Nb3Ag2 (I4/mmm); HSE06; ΔH_f 0.12 eV/atom
Mo6SnGe (Pm-3); PBEsol; ΔH_f -0.08 eV/atom
ordered InP0.2Sb0.8 (R3m, no. 160); PET-OMAD-S (machine-learned potential); ΔH_f -0.07 eV/atom
Ca3InAsO3 (P6_3/mmc, no. 194); MACE-MPA-0 (machine-learned potential); ΔH_f -1.77 eV/atom
Cr3MnSn2 (P4mm, no. 99); PBEsol; ΔH_f 0.27 eV/atom
InGaBP3 (P3m1); HSE06; ΔH_f -0.08 eV/atom
TiAgSn (P63/mmc); PBEsol; ΔH_f -0.15 eV/atom
PtSiS (Pca2_1, no. 29); r2SCAN-L; ΔH_f -0.76 eV/atom